Computed values

## ZnC₄H₂O₄ [C2/c, No. 15], phosphorus-on-carbon substitution (PC) (next to 1 H), 6.25% P doping
HISS results
theoretical energy separation between the highest filled and lowest empty states: 2.963 eV
net spin magnetization integrated over the cell: 1 Bohr magnetons
highest spin magnetic moment among all atomic sites: 0.172 Bohr magnetons